At the r2SCAN meta-GGA level, the (01-13) surface of MgTi<sub>4</sub>C<sub>2</sub>N<sub>3</sub> in P3m1 shows a surface energy of 1.5 J/m2.

At the r2SCAN+rVV10 level, the (101) surface of Ba4As2Te in Pnma (remark: may be polar) shows a surface energy of 0.6 J/m2.

According to r2SCAN meta-GGA, the (201) surface of Pd<sub>4</sub>Sb in P-1 has a surface energy of 1.2 J/m2.

According to r2SCAN meta-GGA, the (100) surface of K<sub>2</sub>WO<sub>4</sub> (dipotassium tungstate) in C2/m has a surface energy of 0.3 J/m2.

According to r2SCAN+rVV10, the (100) surface of TaNbO<sub>5</sub> in Cc has a surface energy of 1.2 J/m2.

According to r2SCAN meta-GGA, the (012) surface of HgZn4Ga16Ge3As24 in P2 has a surface energy of 0.8 J/m2.

At the r2SCAN meta-GGA level, the (01-12) surface of Cu6Hg3As4S12 in R3 (remark: may be polar) shows a surface energy of 0.3 J/m2.

According to r2SCAN+rVV10, the (100) surface of K2PbSnBr2Cl4 in P21/c has a surface energy of 0.2 J/m2.

At the r2SCAN meta-GGA level, the (11-20) surface of Pb<sub>3</sub>CdRu<sub>4</sub>O<sub>14</sub> in R-3m shows a surface energy of 1.0 J/m2.

According to r2SCAN meta-GGA, the (101) surface of Mg<sub>2</sub>IrO<sub>4</sub> in Imma has a surface energy of 1.4 J/m2.

At the r2SCAN+rVV10 level, the (21-30) surface of Sr3AgAsTe2 in P63/mmc (remark: perhaps lowered by a distortion) shows a surface energy of 0.8 J/m2.

At the r2SCAN+rVV10 level, the (201) surface of SiI<sub>2</sub> (silicon diiodide) in Pnma shows a surface energy of 0.1 J/m2.

According to r2SCAN+rVV10, the (102) surface of ZnGaAlGeP<sub>4</sub> in I-4 has a surface energy of 1.1 J/m2.

According to r2SCAN+rVV10, the (001) surface of KBa3Zr3O8F3 in P4/nmm has a surface energy of 0.3 J/m2.

At the r2SCAN meta-GGA level, the (001) surface of Co<sub>6</sub>GeSi in P4/mmm shows a surface energy of 2.2 J/m2.

At the r2SCAN+rVV10 level, the (10-14) surface of KNdS<sub>2</sub> in R-3m shows a surface energy of 0.5 J/m2.

According to r2SCAN meta-GGA, the (112) surface of La<sub>2</sub>NiO<sub>4</sub> in P4<sub>2</sub>/ncm has a surface energy of 1.1 J/m2.

At the r2SCAN+rVV10 level, the (11-1) surface of WRe16OsAs42 in Cm shows a surface energy of 1.4 J/m2.

According to r2SCAN meta-GGA, the (0001) surface of Nb<sub>6</sub>Ni<sub>16</sub>Ge<sub>3</sub>As<sub>4</sub> in R-3m (non-spin-polarized) has a surface energy of 1.9 J/m2.

According to r2SCAN+rVV10, the (21-34) surface of NaBiTeSe in R3m has a surface energy of 0.5 J/m2.

According to r2SCAN+rVV10, the (10-14) surface of CsTiTe2 in R-3m has a surface energy of 0.3 J/m2.

According to r2SCAN meta-GGA, the (010) surface of FeSiP<sub>6</sub> in C2/m (non-spin-polarized) has a surface energy of 1.1 J/m2.

At the r2SCAN meta-GGA level, the (111) surface of Pt<sub>7</sub>Ge in Fm-3m shows a surface energy of 1.5 J/m2.

At the r2SCAN meta-GGA level, the (310) surface of CsCl-type CoBe (non-spin-polarized) shows a surface energy of 3.1 J/m2.